DFT results

| formula | space group | case | method | remark | result | experiment |
|---|---|---|---|---|---|---|
| Li2AuAsS4 | P-42m | - | PET-OMat-S (machine-learned potential) | - | enthalpy of formation -0.50 eV per atom | - |
| niobium tungsten sulfide NbWS4 | - | isolated sheet | DFT-r2SCAN | - | lowest ω_opt(Γ) (< 0 if imaginary) 134.8 cm⁻¹ | - |
| lanthanum scandium oxide LaScO3 | P2_1/m | - | DFT-PBEsol | - | Sc-site bond length averaged over the 7 nearest neighbours 2.358 Å | - |
| Bi2Cd2S4IBr | Cm | +3.6% biaxial strain in the (001) plane, other dimensions held | PET-OMAD-S (machine-learned potential) | - | strain energy 16.52 meV per atom; average in-plane stress (tensile positive) 2.591 GPa | - |
| InBSb2 | P3m1 | - | DFT (LDA) | - | atomic volume 24.8 Å^3/atom | - |
| Sn2RbAsBr2 | P-6m2 | - | PET-OMAD-S (machine-learned potential) | - | atomic volume 31.0 Å^3/atom | - |
| LiAgSe | P4/nmm | - | MACE-MPA-0 (machine-learned potential) | - | elastic stiffness constant C11 73.33 GPa; elastic stiffness constant C12 30.42 GPa; elastic stiffness constant C13 28.37 GPa; elastic stiffness constant C33 59.18 GPa; elastic stiffness constant C44 -17.42 GPa; highest Gamma-point phonon wavenumber of the calculated cell 372.0 cm⁻¹ | - |
| Sn2SSe | - | isolated sheet | DFT-PBE | - | mean NN distance 2.659 Å; out-of-plane distance between the outermost atoms 2.812 Å; a-axis lattice constant 4.177 Å; cell parameter along the b axis 4.417 Å; Sn-site bond length averaged over the 3 nearest neighbours 2.759 Å | - |
| HfZrSiGe | Pmm2 | on the lattice of HfTiSiGe | DFT-PBE | - | mean NN distance 2.673 Å; Zr-site bond length averaged over the 12 nearest neighbours 2.925 Å | - |
| titanium molybdenum silicide Ti3Mo3Si4 | Amm2 | on the lattice of Ti3Mo3Ga4 | DFT-PBE | - | DOS near EF (about ±0.2 eV) 0.782 states/eV per atom | - |
| YSi2TaO8 | I-4m2 | - | DFT-PBEsol | - | hole conductivity effective mass (directional harmonic mean) 2.323 m_0 | - |
| InGaNAs | P3m1 | +2% uniaxial strain along [0001] | DFT-PBEsol | - | a-axis lattice constant 3.730 Å; unit-cell edge length c 6.311 Å; crystallographic density Dx 5.971 g/cm3; mean NN distance 2.138 Å; shortest bond length from As to its first coordination sphere 2.391 Å; longest As bond length in the first coordination shell 2.680 Å | - |
| chromium manganese boride Cr2MnB2 | P4/mbm | - | MACE-MPA-0 (machine-learned potential) | not the ground state | incompressibility 266 GPa | - |
| intermetallic Ba2RuMnBi4 | I-4m2 | - | MACE-MPA-0 (machine-learned potential) | - | atomic volume 31.8 Å^3/atom | - |
| zinc lead tin phosphide Zn3PbSn2P6 | P-4m2 | -2.4% biaxial strain in the (100) plane | DFT-PBE | - | strain energy 11.62 meV per atom; average in-plane stress (tensile positive) -3.252 GPa | - |
| Pd | I4/mmm | - | DFT-PBEsol | - | crystallographic density Dx 12.06 g/cm3; mean NN distance 2.680 Å; a-axis lattice constant 3.221 Å; unit-cell edge length c 2.824 Å; Pd-site bond length averaged over the 10 nearest neighbours 2.709 Å | Pd (cubic, Fm-3m): density = 12.02 g/cm³ (293 K) |